AlCo3Mo2 (Cmmm, no. 65), at 6 GPa / r2SCAN / distance from Al to its farthest first-shell neighbor 2.682 Å / (V − V0)/V0 -2.284 %
AlGa4As3Sb2 (Imm2, no. 44), at 1 GPa / HSE06 / distance from Al to its farthest first-shell neighbor 2.473 Å / (V − V0)/V0 -1.415 %
Al10NiCo3Ti2 (Amm2, no. 38), -0.8% uniaxial strain along [010] / r2SCAN / distance from Al to its farthest first-shell neighbor 3.006 Å / average Poisson strain 0.157 %
AlCo3Rh3Ta (Amm2, no. 38) / r2SCAN / distance from Al to its farthest first-shell neighbor 2.741 Å
monoclinic NbAlO4, -0.8% uniaxial strain along [010] / r2SCAN / distance from Al to its farthest first-shell neighbor 1.971 Å / average Poisson strain 0.216 %
AlO (Imm2, no. 44), -1% biaxial strain in the (010) plane / HSE06 / distance from Al to its farthest first-shell neighbor 1.804 Å / relative change in the (010) interplanar spacing 0.788 %
GaAlN2 (Cm), -1.6% biaxial strain in the (001) plane / r2SCAN / distance from Al to its farthest first-shell neighbor 1.896 Å / relative change in the (001) interplanar spacing 1.136 %
Pt2Al (Pnma), +1% biaxial strain in the (100) plane / r2SCAN / distance from Al to its farthest first-shell neighbor 2.932 Å / relative change in the (100) interplanar spacing -0.970 %
W2Al2O7 (C2/m, no. 12), at 2.5 GPa / r2SCAN / distance from Al to its farthest first-shell neighbor 1.837 Å / (V − V0)/V0 -1.566 %
Al6NiTi (C2, no. 5), -1.6% uniaxial strain along [100] / r2SCAN / distance from Al to its farthest first-shell neighbor 2.860 Å / average Poisson strain 0.410 %
Al8Ta2W (C2/m, no. 12), -2% uniaxial strain along [001] / r2SCAN / distance from Al to its farthest first-shell neighbor 2.927 Å / average Poisson strain 0.606 %
AlNiPt2Co2 (C2/m, no. 12), +1.5% uniaxial strain along [001] / PBEsol / distance from Al to its farthest first-shell neighbor 2.647 Å / average Poisson strain -0.432 %
AgAlMo8Nb4Ti2 (C2/m, no. 12), +1.6% uniaxial strain along [100] / r2SCAN / distance from Al to its farthest first-shell neighbor 2.792 Å / average Poisson strain -0.489 %
Al6Ag5 (Immm, no. 71), at 1.5 GPa / PBEsol / distance from Al to its farthest first-shell neighbor 3.239 Å / (V − V0)/V0 -1.631 %
Al2In3P3Sb2 (Imm2, no. 44), -0.5% uniaxial strain along [100] / r2SCAN / distance from Al to its farthest first-shell neighbor 2.637 Å / average Poisson strain 0.135 %
ScAl4N5 (Immm), -3.6% biaxial strain in the (001) plane / r2SCAN / distance from Al to its farthest first-shell neighbor 2.089 Å / relative change in the (001) interplanar spacing 1.405 %
BAl6P2As5 (Imm2, no. 44), +0.5% biaxial strain in the (001) plane / r2SCAN / distance from Al to its farthest first-shell neighbor 2.437 Å / relative change in the (001) interplanar spacing -0.424 %
Al7Ni2Nb2Ta (Cm, no. 8), +2% biaxial strain in the (100) plane / r2SCAN / distance from Al to its farthest first-shell neighbor 3.046 Å / relative change in the (100) interplanar spacing -1.097 %
AlGa6BN4As4 (P1, no. 1), +3% biaxial strain in the (001) plane / r2SCAN / distance from Al to its farthest first-shell neighbor 1.870 Å / relative change in the (001) interplanar spacing -1.751 %
kyanite (Al2SiO5) / HSE06 / distance from Al to its farthest first-shell neighbor 1.993 Å
RhPt2AlGa (Cmmm), +2.4% biaxial strain in the (100) plane / r2SCAN / distance from Al to its farthest first-shell neighbor 2.608 Å / relative change in the (100) interplanar spacing -2.050 %
Al6PdCo5 (Cmmm, no. 65), +0.5% uniaxial strain along [010] / PBEsol / distance from Al to its farthest first-shell neighbor 3.010 Å / average Poisson strain -0.178 %
Al2Rb2Se3S (P1, no. 1), at 1 GPa / HSE06 / distance from Al to its farthest first-shell neighbor 2.390 Å / (V − V0)/V0 -6.357 %
YAP (AlYO3) / HSE06 / distance from Al to its farthest first-shell neighbor 1.923 Å